Simulation summary

Calculations on dicarbonyl(cyclopentadienyl)(ethyl)ruthenium adsorbed on a full inhibitor layer of (dimethylamino)trimethylsilane (bound by SiMe3(NMe2) → SiC5H14N* + ½ H2; 1.9 per nm²), less one molecule per cell, on clean Ru(0001) (simulation cell cross-section 1.57 nm²) with rev-vdW-DF2//r²SCAN+rVV10 (remark: not checked against measurements) yield a molecular adsorption energy (negative if bound) of -2.81 eV. Calculations on aqueous Ge(GeH3)(SiH3)(OH)-GeH3 (before any attack on the bond shown by the dash) with B3LYP-D4/C-PCM yield a Ge–Ge distance to the leaving group of 2.449 Å. Calculations on the reaction La(C2H5)* + F* + Zn(C2H5)2(g) → La(C2H5)2* + ZnF(C2H5)(g) at a top La atom (originally bonded to 9 F) on LaF3(0001) (1.33 nm² cell) with r²SCAN+rVV10 (remark: not checked against measurements; a state may be metastable) yield a reaction energy ΔE for taking up the ligand of 1.78 eV. Calculations on the (In_Si + V_Si) complex in c-Si (most stable geometry for each charge state) with DD-r²SCAN (remark: the spin is unsure) yield a (-1/0) thermodynamic transition level above the valence band edge of 0.57 eV, a linear pressure coefficient of ε(0/-1) − E_VBM of 1 meV/GPa and a ∂(E_CBM − ε(0/-1))/∂P of -18 meV/GPa. With ωB97M-V//ωB97X-D3(BJ), we obtain for the gas-phase dissociation AlMe2(SiCl3)⁺ (rearranged) → AlMe2⁺ + SiCl3 (remark: not checked against measurements) a dissociation energy D_0 of 0.93 eV. Calculations on gaseous Sb(OMe)2 (name: dimethoxoantimony) with ωB97X-D3(BJ) yield a q_Hirshfeld(Sb) of 0.43 e, a Hirshfeld charge per OMe ligand of -0.22 e, a Hirshfeld Nα − Nβ for the Sb atom of 0.85 and a ρ_spin(Hirshfeld) per OMe ligand of 0.07. With PBEsol + Boltzmann transport with a constant mean free path, we obtain for Pd2In3 [P-3m1, no. 164] (after r2SCAN structural relaxation) (remark: not checked against measurements) a transverse Lorentz-force magnetoresistance Δρ/ρ (mean over three axes, B × MFP = 100 T nm) of 1.1 %, a transverse Lorentz-force magnetoresistance Δρ/ρ (mean over three axes, B × MFP = 1000 T nm) of 35 %, a relative resistivity change from orbital motion in a longitudinal magnetic field, averaged over three axes at Bℓ = 100 T nm of 0.52 % and a relative resistivity change from orbital motion in a longitudinal magnetic field, averaged over three axes at Bℓ = 1000 T nm of 12 %. Calculations on the gas-phase reaction RuCpMe(CO)2 → RuMe(CO)2 + Cp with ωB97M-V//PBE0-D3(BJ) (remark: not checked against measurements; unsure, as CCSD(T) disagrees) yield a DH_298 (bond dissociation enthalpy) of 414.7 kJ/mol, a reaction Gibbs free energy at 298 K and 1 bar of 347 kJ/mol, a reaction Gibbs free energy at 500 K and 1 bar of 302 kJ/mol and a reaction Gibbs free energy at 700 K and 1 bar of 257 kJ/mol. Calculations on the point defect Zr_B in cubic BAs [F-43m, no. 216] (1E20 defects/cm3 of charge +1, Zr relaxes away from the ideal site, phonon scattering by carriers not included) with r²SCAN + T-matrix and Boltzmann transport (remark: this method missed its lab check on dopants that give free carriers) yield a thermal conductivity (lattice part, 200 K) of 136 W/(m·K), a thermal conductivity (lattice part, 400 K) of 82.5 W/(m·K) and a thermal conductivity (lattice part, 600 K) of 65.7 W/(m·K). With HSE06 on r²SCAN geometries, we obtain for a Ga atom (bonded to 4 O; 3.93 Å from the defect) at an O vacancy holding one H (charge -1; as H on metal; the missing O was bonded to 1 In, 1 Ga and 2 Zn; nearest metals Zn at 1.9 Å, Ga at 1.9 Å, In at 2.3 Å, Zn at 2.4 Å and Ga at 3.5 Å) in underdense amorphous InGaZnO4 of density 5.53 g/cm³ (remark: such values missed their lab check; a learned potential made the glass; it may ionize in a larger cell; metals trap two of the electrons, and in HSE06 such forms are almost never as stable as charge +1) a nuclear quadrupole coupling constant C_Q of ⁷¹Ga of -14.4 MHz. Calculations on the etch step *Ir + *Br → IrBr(g) (the Ir is an adatom, and takes Br from the terrace) on Ir(111) with 1.0 Br per nm² on its terrace (1.02 nm² cell) with rev-vdW-DF2//r²SCAN+rVV10 (remark: not checked against measurements; the open-shell product is less sure) yield an overall barrier height with desorption, max(Ej − Ei) for state j after state i of 5.42 eV. With BEEF-vdW on rev-vdW-DF2 geometries, we obtain for an ordered monolayer of the phosphonic acid C8H19O3P (R-PO(OH)2 → RPO3H* + ½ H2, R = octyl) on clean Mo(110) (grafting density 3.58 molecules/nm², 1 per simulation cell) (remark: this kind of calculation missed its lab check; such changes were mostly too negative) a Φ_coated − Φ_uncoated of -1.68 eV. With r²SCAN+rVV10, we obtain for the etch step (*N)2Si(OH)2 + HCOOH(g) → (*N)Si(OCHO)(OH)2 + *NH (HCOOH breaking the Si-N back bond; once the site has reacted with 1 H2O; the site also has a dative bond to *NH2) on β-Si3N4(0001) surface with 6.0 NH2 and 6.0 NH groups per nm² (1.50 nm^2 surface supercell) (remark: not checked against measurements) an E_ads before reaction (negative = bound) of -0.75 eV and a reaction energy ΔEr from the isolated reactants to the product of -1.03 eV. Calculations on N on O's site in bixbyite In2O3 [Ia-3] (charge 0, spin 1/2, about C1 symmetry, nucleus: N with 4 In at 2.13 to 2.48 Å, part of the defect and with the most spin) with HSE06 yield an a_iso(¹⁴N) of 23.2 MHz, a ¹⁴N dipolar HFCC A_dip (A∥ = A_iso + 2A_dip) of 36.5 MHz, an e²Qq/h (¹⁴N) of 5.35 MHz, an EFG asymmetry parameter η of 0.04, an atomic spin population (Voronoi partitioning) of 0.835 electrons and a Ns↑ − Ns↓ in the atom's PAW sphere of 0.019 electrons. Calculations on one Pb atom on free-standing graphene with a divacancy whose 4 rim atoms are replaced by N with HSE06+rVV10 on r²SCAN+rVV10 geometries (remark: the same calculation in r2SCAN+rVV10 missed its lab check) yield an E_bind at the most favourable binding site, free-atom reference, positive when bound of 4.65 eV, a transition-state energy for penetration relative to the free atom of 0.37 eV, an energy of the lowest-energy site referenced to the adatom on the pristine sheet of -4.19 eV and an energy at the top of the pass-through path measured from the adatom state on the pristine monolayer of 0.83 eV. Calculations on Si(CH3)(OH)2–OSiH3 + H3PO4 (aqueous Si–O cleavage, low-k organosilicate cluster model) (with 3 extra explicit water molecules and 1 M etchant, via an associative route) with LC-ωPBE-D3(BJ)/SMD//B3LYP-D4 (remark: this method missed its lab check; the change with temperature is unreliable) yield a log10 of the Eyring rate constant per bond (s⁻¹) at 80 °C and 1 M etchant of -1.2 and a log10 of the Eyring rate constant per bond (s⁻¹) at 160 °C and 1 M etchant of -0.6. Calculations on the aqueous conversion of [Ge(C4H3O6)(OH)3]²⁻ (trigonal bipyramidal, singlet, ligand bound by 1 alcohol O and 1 carboxyl O, protonated at alcohol O) to [Ge(C4H3O6)(OH)3(H2O)]²⁻ (octahedral, singlet, ligand bound by 1 alcohol O and 1 carboxyl O, protonated at alcohol O) (balanced by liquid water; ligand, in any protonation state: L-tartrate) with PBE0-D3(BJ)/SMD//B3LYP-D4 with no outer waters (remark: not checked against measurements) yield a ΔG⦵ at 25 °C of 32.4 kJ/mol. With r2SCAN, we obtain for the point defect Mo_Si in 4H-SiC (at the k site of Si, total magnetic moment 1 μ_B for q = +1 and 2 μ_B for q = 0) a mass-weighted lattice relaxation ΔQ between the +1 and 0 charge states of 0.58 amu^½ Å and a ΔR_max between charge states +1 and 0 of 0.05 Å. With optB88-vdW//rev-vdW-DF2, we obtain for the reaction SiCl3F* → SiCl3* + F* on Si-terminated tetragonal WSi2(112) (remark: not checked against measurements) a reaction energy E_rxn, non-interacting separate adsorbates of -1.28 eV. With LAK on r²SCAN geometries, we obtain for a Zn atom (bonded to 4 O; 3.98 Å from the defect) at an O vacancy (charge 0; the missing O was bonded to 2 Ga and 1 Zn; nearest metals Ga at 1.4 Å, Ga at 1.5 Å, Zn at 2.1 Å, Ga at 2.8 Å and Ga at 3.7 Å) in amorphous InGaZnO_x (In/Ga/Zn molar ratio 2/1/1) (remark: such values missed their lab check; a learned potential made the glass) a ⁶⁷Zn quadrupole coupling C_Q (eQV_zz/h) of 29.6 MHz. With rev-vdW-DF2//r²SCAN+rVV10, we obtain for the etch step (*O)SiF3 + H2O(g) → *OH + SiF3(OH)(g) (H2O breaking the last Si-O back bond; once the site has reacted with 1 HF) on a-SiO2 with F at an areal density of 4.1 × 10¹⁴ cm⁻² (initial coordination shell of the reacting Si: 3 F at 1.56, 1.57 and 1.57 Å plus 1 O at 1.61 Å, scissile bond 1.61 Å, supercell area 1.45 nm²) (remark: not checked against measurements; one patch of a glass that a learned potential made; one site of one small amorphous model; the surface is metastable, as it has a lower form) an adsorption energy E_ads before reaction (negative = exothermic) of -0.27 eV, an energy of the separated products relative to the separated reactants of 0.09 eV, an overall reaction energy at the best site identified (reactants and products both separated) of 0.02 eV, a reaction energy ΔEr (free reactants to adsorbed products, desorption excluded) of -0.52 eV and a desorption energy E_des of the volatile product of 0.61 eV. Calculations on a Si atom (in Cl2Si; bonded to 2 Cl, and to 3 Rh of the surface) of reacted SiH2Cl2 (split into Cl2Si (on Rh) and 2 × H (on Rh)) on bare Rh(111) (coverage 1.01 per nm²) with r²SCAN+rVV10 (remark: other products may be lower) yield a minimum bond distance r_min(Si–Cl) of 2.05 Å, a largest bond length d(Si–Cl) of 2.16 Å, a shortest Si(adsorbate)–Rh(surface) bond length of 2.26 Å, a distance from Si to the farthest surface Rh atom bonded to it of 2.74 Å and a height z (z = 0 at the top heavy atom of the adsorbate-free surface) of 1.9 Å. With r²SCAN+rVV10, we obtain for a polar o-phase (Pca21) HfO2 (011) film with 8 layers of metal ions and vacuum on both sides (polar direction c, 37 Å² surface cell with 1 H⁺ attached to the negative face and 1 Cl⁻ to the positive face) (remark: not checked against measurements; sensitive to the arrangement of H; the k-mesh can miss a band edge) a bulk-based EA of the positively polarized surface of 3.89 eV and an EA (bulk band edge, negative polar face) of 1.17 eV. With r²SCAN+rVV10//rev-vdW-DF2, we obtain for SiH2I2/TaSi2(10-12) (Si-terminated) (remark: the same calculation in rev-vdW-DF2 missed its lab check; some starts fell apart, so it may be short-lived) a surface binding energy of the adsorbate, Eb (negative if bound) of -1.15 eV and a formation energy relative to HI(g), SiH4(g) and H2(g) of -2.56 eV. Calculations on a vacancy of O next to interstitial H in HfZrO4 [Pc] (an ordered alloy, in its lowest form at each charge) with r2SCAN (remark: not checked against measurements) yield a trace of the relaxation volume tensor for q = -3, EF at the VBM of 4.4 Å3, a defect relaxation volume in charge state -3 at EF = E_CBM of -1.8 Å3, a ∂E^f/∂ε_biax, (001) plane, tensile ε > 0, q = -3, EF = VBM of 35 meV/% and a ∂E_form/∂ε for [100] uniaxial loading with free lateral relaxation, tensile strain positive, charge -3, Fermi energy at the VBM of 92 meV/%. With r2SCAN, we obtain for C diffusing interstitially in Cu [Fm-3m, no. 225] (highest saddle point along the three-dimensional migration path, C with 6 Cu in its first coordination shell) a vibrational quantum of C for the lower of two modes orthogonal to the reaction coordinate (rigid host) of 41 meV and a vibrational quantum of C for the higher of two modes orthogonal to the reaction coordinate (rigid host) of 111 meV. With r²SCAN+rVV10, we obtain for HfO2 (polar orthorhombic, No. 29) doped with Al and Ta on 12.5% and 12.5% of the cation sites respectively (no applied stress, one SQS realization with cell contents Hf24Al4Ta4O64) (remark: not checked against measurements) an a of 5.274 Å, a cell length b of 4.938 Å and a unit-cell parameter c of 5.009 Å. With ωB97M-V//ωB97X-D3(BJ), we obtain for gaseous ZnMe(hmds) (name: (bis(trimethylsilyl)amido)(methyl)zinc) a N 2p AO contribution to the ionized MO (vertical ionization) of 68 %, a C 2p AO contribution to the ionized MO (vertical ionization) of 22 % and a r.m.s. radius of the orbital that loses an electron on vertical ionisation of 1.9 Å. With PBE0-D3(BJ)//ωB97X-D3(BJ), we obtain for the ionizing collision of an electron with a free ZrCl3(NCO) molecule producing ZrCl2(NCO) + Cl⁺ + 2e (remark: not checked against measurements) a thermochemical threshold at 0 K of 17.89 eV. With binary-encounter-Bethe (BEB) theory on Hartree-Fock orbitals with an ωB97M-V threshold, we obtain for gaseous TiF(OH)2 (name: fluorodihydroxotitanium) (remark: not checked against measurements; Hartree-Fock's electronic state may differ from DFT's) a maximum total EI cross section of 7.64 Å² and an electron ionization (EI) cross-section peak energy of 102 eV. Calculations on an O atom (bonded to 4 In; 2.65 Å from the defect) at interstitial H (charge +1; as a hydroxyl; nearest metals In at 2.5 Å, In at 2.7 Å, In at 2.8 Å, In at 2.8 Å and In at 2.9 Å) in amorphous In-Zn-O with In:Zn = 5:1 with r2SCAN (remark: such values missed their lab check; a learned potential made the glass) yield a ¹⁷O quadrupole coupling constant (C_Q) of -1.82 MHz and an EFG asymmetry parameter η of 0.39. Calculations on the aqueous oxidation of the Ge-Ge bond of Ge(GeH3)F2-GeH3 (a cluster model of germanium) by HO2⁻ (3 further explicit waters, etchant at 1 mol/L, multistep oxidation) with ωB97M-V/SMD//B3LYP-D4 (remark: this method missed its lab check) yield a complexation free energy at 25 °C (reactant complex minus separated reactants) of 12.4 kJ/mol, a relative Gibbs energy of the intermediate adduct (25 °C, separated reactants taken as zero) of -26.7 kJ/mol and a G(product complex) − G(separated reactants) at 25 °C of -418.1 kJ/mol.